## orthorhombic In2Pd5 (space group Pnma, no. 62)
r2SCAN meta-GGA results
4d-projected electron count per Pd site in the occupied bands: 9.4
occupied Pd 4d band center relative to the Fermi level: -2.65 eV
5s-projected electron count per In site in the occupied bands: 1.1
occupied In 5s band center relative to the Fermi level: -6.07 eV
5p-projected electron count per In site in the occupied bands: 1.9
occupied In 5p band center relative to the Fermi level: -3.71 eV

## monoclinic AuCaScTe3 (space group P2_1/m, no. 11)
r2SCAN+rVV10 results
5d-projected electron count per Au site in the occupied bands: 9.8
gold 5d band centre (filled states only, valence band top at zero): -4.67 eV
3d-projected electron count per Sc site in the occupied bands: 1.7
scandium 3d band centre (filled states only, valence band top at zero): -2.73 eV
5s-projected electron count per Te site in the occupied bands: 1.8
tellurium 5s band centre (filled states only, valence band top at zero): -11.51 eV

## Pd2Pt5Si3 (space group Cmc21)
r2SCAN meta-GGA results
4d-projected electron count per Pd site in the occupied bands: 9.3
occupied Pd 4d band center relative to the Fermi level: -2.99 eV
5d-projected electron count per Pt site in the occupied bands: 9.0
occupied Pt 5d band center relative to the Fermi level: -3.99 eV
3p-projected electron count per Si site in the occupied bands: 2.8
occupied Si 3p band center relative to the Fermi level: -5.21 eV

## rhombohedral GaInPd2Sc4 (space group R-3m, no. 166)
r2SCAN meta-GGA results
3d-projected electron count per Sc site in the occupied bands: 1.8
occupied Sc 3d band center relative to the Fermi level: -2.01 eV
4d-projected electron count per Pd site in the occupied bands: 9.3
occupied Pd 4d band center relative to the Fermi level: -3.38 eV
5s-projected electron count per In site in the occupied bands: 1.3
occupied In 5s band center relative to the Fermi level: -6.08 eV

## orthorhombic CsNaMoO4·2H2O (space group P2_12_12_1, no. 19)
r2SCAN meta-GGA results
5p-projected electron count per Cs site in the occupied bands: 6.0
cesium 5p band centre (filled states only, valence band top at zero): -5.52 eV
4d-projected electron count per Mo site in the occupied bands: 3.5
molybdenum 4d band centre (filled states only, valence band top at zero): -2.83 eV
2p-projected electron count per O site in the occupied bands: 4.9
oxygen 2p band centre (filled states only, valence band top at zero): -1.65 eV

## monoclinic Ca8Pt2Zn (space group Cm, no. 8)
r2SCAN meta-GGA results
5d-projected electron count per Pt site in the occupied bands: 9.5
occupied Pt 5d band center relative to the Fermi level: -3.16 eV
3d-projected electron count per Zn site in the occupied bands: 10
occupied Zn 3d band center relative to the Fermi level: -7.09 eV

## orthorhombic FGaO (space group Pmmn, no. 59)
r2SCAN+rVV10 results
2p-projected electron count per F site in the occupied bands: 5.5
fluorine 2p band centre (filled states only, valence band top at zero): -3.62 eV

## monoclinic NiO20P4Ti4 (space group P2_1/c, no. 14)
r2SCAN+U results
2p-projected electron count per O site in the occupied bands: 4.9
oxygen 2p band centre (filled states only, valence band top at zero): -2.85 eV

## rhombohedral CaGeIrZn (space group R3m, no. 160)
r2SCAN meta-GGA results
5d-projected electron count per Ir site in the occupied bands: 8.4
occupied Ir 5d band center relative to the Fermi level: -2.72 eV
3d-projected electron count per Zn site in the occupied bands: 10
occupied Zn 3d band center relative to the Fermi level: -7.44 eV
4s-projected electron count per Ge site in the occupied bands: 1.6
occupied Ge 4s band center relative to the Fermi level: -9.30 eV

## monoclinic S2Se3Sr6Te (space group C2/m, no. 12)
r2SCAN+rVV10 results
5s-projected electron count per Te site in the occupied bands: 1.8
tellurium 5s band centre (filled states only, valence band top at zero): -9.59 eV
5p-projected electron count per Te site in the occupied bands: 5.5
tellurium 5p band centre (filled states only, valence band top at zero): -1.13 eV
4p-projected electron count per Se site in the occupied bands: 5.5
selenium 4p band centre (filled states only, valence band top at zero): -1.41 eV

## monoclinic C9H7ClN2S2 (space group P2_1, no. 4)
r2SCAN+rVV10 results
2p-projected electron count per C site in the occupied bands: 2.7
carbon 2p band centre (filled states only, valence band top at zero): -5.42 eV
1s-projected electron count per H site in the occupied bands: 0.7
hydrogen 1s band centre (filled states only, valence band top at zero): -6.10 eV
2p-projected electron count per N site in the occupied bands: 3.5
nitrogen 2p band centre (filled states only, valence band top at zero): -3.85 eV

## monoclinic BeF6GdRb (space group P2_1/m, no. 11)
r2SCAN meta-GGA results
4p-projected electron count per Rb site in the occupied bands: 5.9
rubidium 4p band centre (filled states only, valence band top at zero): -6.60 eV
5d-projected electron count per Gd site in the occupied bands: 0.9
gadolinium 5d band centre (filled states only, valence band top at zero): -2.27 eV
4f-projected electron count per Gd site in the occupied bands: 7.0
gadolinium 4f band centre (filled states only, valence band top at zero): -0.54 eV

## triclinic FeO8P2V (space group P1, no. 1)
r2SCAN+U results
2p-projected electron count per O site in the occupied bands: 5.1
oxygen 2p band centre (filled states only, valence band top at zero): -4.60 eV

## orthorhombic NpPtRbS3 (space group Cmcm, no. 63)
r2SCAN+rVV10 results
4p-projected electron count per Rb site in the occupied bands: 6.0
occupied Rb 4p band center relative to the Fermi level: -11.03 eV
5d-projected electron count per Pt site in the occupied bands: 8.7
occupied Pt 5d band center relative to the Fermi level: -3.27 eV
6d-projected electron count per Np site in the occupied bands: 2.5
5f-projected electron count per Np site in the occupied bands: 4.0

## tetragonal Co4Si2Y (space group P4_2/mnm, no. 136)
r2SCAN meta-GGA results
4d-projected electron count per Y site in the occupied bands: 2.5
occupied Y 4d band center relative to the Fermi level: -2.90 eV
3d-projected electron count per Co site in the occupied bands: 7.8
occupied Co 3d band center relative to the Fermi level: -2.44 eV
3p-projected electron count per Si site in the occupied bands: 3.1
occupied Si 3p band center relative to the Fermi level: -3.65 eV

## Sr4CdZn (space group P4/mmm)
r2SCAN meta-GGA results
4d-projected electron count per Cd site in the occupied bands: 10
occupied Cd 4d band center relative to the Fermi level: -8.88 eV
3d-projected electron count per Zn site in the occupied bands: 10
occupied Zn 3d band center relative to the Fermi level: -7.09 eV

## triclinic Cs4CuGe2O7 (space group P-1, no. 2)
r2SCAN+U results
4p-projected electron count per Ge site in the occupied bands: 1.0
germanium 4p band centre (filled states only, valence band top at zero): -4.03 eV
2p-projected electron count per O site in the occupied bands: 5.1
oxygen 2p band centre (filled states only, valence band top at zero): -2.24 eV

## monoclinic B2F8Fe (space group C2/m, no. 12)
r2SCAN+U+rVV10 results
3d-projected electron count per Fe site in the occupied bands: 6.1
iron 3d band centre (filled states only, valence band top at zero): -3.16 eV
2p-projected electron count per B site in the occupied bands: 0.8
boron 2p band centre (filled states only, valence band top at zero): -7.25 eV
2p-projected electron count per F site in the occupied bands: 5.5
fluorine 2p band centre (filled states only, valence band top at zero): -5.03 eV

## monoclinic CoCuO6Te (space group Pc, no. 7)
r2SCAN+U results
5p-projected electron count per Te site in the occupied bands: 1.2
tellurium 5p band centre (filled states only, valence band top at zero): -5.93 eV
2p-projected electron count per O site in the occupied bands: 5.0
oxygen 2p band centre (filled states only, valence band top at zero): -3.14 eV

## monoclinic F6HfSn (space group C2/m, no. 12)
r2SCAN meta-GGA results
5d-projected electron count per Hf site in the occupied bands: 1.4
hafnium 5d band centre (filled states only, valence band top at zero): -4.77 eV
5s-projected electron count per Sn site in the occupied bands: 1.9
tin 5s band centre (filled states only, valence band top at zero): -2.78 eV
5p-projected electron count per Sn site in the occupied bands: 0.6
tin 5p band centre (filled states only, valence band top at zero): -4.94 eV

## monoclinic Cd2CuF8 (space group C2/m, no. 12)
r2SCAN meta-GGA results
3d-projected electron count per Cu site in the occupied bands: 8.6
copper 3d band centre (filled states only, valence band top at zero): -4.15 eV
4d-projected electron count per Cd site in the occupied bands: 9.9
cadmium 4d band centre (filled states only, valence band top at zero): -4.85 eV
2p-projected electron count per F site in the occupied bands: 5.6
fluorine 2p band centre (filled states only, valence band top at zero): -2.09 eV

## Sc3CoBi (space group P21/m)
r2SCAN meta-GGA results
6p-projected electron count per Bi site in the occupied bands: 4.1
occupied Bi 6p band center relative to the Fermi level: -3.00 eV

## rhombohedral BCa2Rh (space group R3m, no. 160)
r2SCAN+rVV10 results
4d-projected electron count per Rh site in the occupied bands: 8.4
occupied Rh 4d band center relative to the Fermi level: -3.33 eV
2p-projected electron count per B site in the occupied bands: 2.6
occupied B 2p band center relative to the Fermi level: -3.46 eV

## tetragonal FrNaPo (space group P4/nmm, no. 129)
r2SCAN+rVV10 results
6p-projected electron count per Po site in the occupied bands: 5.3
polonium 6p band centre (filled states only, valence band top at zero): -0.69 eV

## monoclinic Ag2F8Nb (space group C2/m, no. 12)
r2SCAN+rVV10 results
4d-projected electron count per Ag site in the occupied bands: 9.6
occupied Ag 4d band center relative to the Fermi level: -1.82 eV
4d-projected electron count per Nb site in the occupied bands: 2.2
occupied Nb 4d band center relative to the Fermi level: -6.29 eV
2p-projected electron count per F site in the occupied bands: 5.5
occupied F 2p band center relative to the Fermi level: -4.49 eV

## monoclinic CaEuFeO6Sb (space group Pm, no. 6)
r2SCAN+U results
5d-projected electron count per Eu site in the occupied bands: 1.0
occupied Eu 5d band center relative to the Fermi level: -4.68 eV
4f-projected electron count per Eu site in the occupied bands: 6.5
occupied Eu 4f band center relative to the Fermi level: -0.67 eV
3d-projected electron count per Fe site in the occupied bands: 5.9
occupied Fe 3d band center relative to the Fermi level: -5.67 eV

## Ni2AlSi3 (space group C2221)
r2SCAN meta-GGA results
3d-projected electron count per Ni site in the occupied bands: 8.9
occupied Ni 3d band center relative to the Fermi level: -3.28 eV
3p-projected electron count per Al site in the occupied bands: 2.2
occupied Al 3p band center relative to the Fermi level: -5.16 eV
3p-projected electron count per Si site in the occupied bands: 2.8
occupied Si 3p band center relative to the Fermi level: -4.69 eV

## tetragonal Sc2ZnZr (space group P4mm, no. 99)
r2SCAN meta-GGA results
3d-projected electron count per Sc site in the occupied bands: 1.9
occupied Sc 3d band center relative to the Fermi level: -0.93 eV
4d-projected electron count per Zr site in the occupied bands: 3.4
occupied Zr 4d band center relative to the Fermi level: -1.20 eV
3d-projected electron count per Zn site in the occupied bands: 9.9
occupied Zn 3d band center relative to the Fermi level: -7.17 eV

## cubic B6Co21Cr2 (space group Fm-3m, no. 225)
r2SCAN meta-GGA results
3d-projected electron count per Cr site in the occupied bands: 5.0
occupied Cr 3d band center relative to the Fermi level: -2.79 eV
3d-projected electron count per Co site in the occupied bands: 7.8
occupied Co 3d band center relative to the Fermi level: -2.71 eV
2p-projected electron count per B site in the occupied bands: 2.9
occupied B 2p band center relative to the Fermi level: -4.79 eV

## tetragonal LaMgMnSi2 (space group I-4m2, no. 119)
r2SCAN meta-GGA results
5d-projected electron count per La site in the occupied bands: 2.4
occupied La 5d band center relative to the Fermi level: -2.58 eV
4f-projected electron count per La site in the occupied bands: 0.2
occupied La 4f band center relative to the Fermi level: -1.86 eV
3d-projected electron count per Mn site in the occupied bands: 5.6
occupied Mn 3d band center relative to the Fermi level: -3.30 eV

## hexagonal Fe12P7Y2 (space group P-6, no. 174)
r2SCAN meta-GGA results
4d-projected electron count per Y site in the occupied bands: 2.5
occupied Y 4d band center relative to the Fermi level: -3.52 eV
3d-projected electron count per Fe site in the occupied bands: 6.8
occupied Fe 3d band center relative to the Fermi level: -2.69 eV
3p-projected electron count per P site in the occupied bands: 3.8
occupied P 3p band center relative to the Fermi level: -5.30 eV

## trigonal AuLa2Pd6 (space group P-3m1, no. 164)
r2SCAN meta-GGA results
5d-projected electron count per Au site in the occupied bands: 9.6
occupied Au 5d band center relative to the Fermi level: -4.46 eV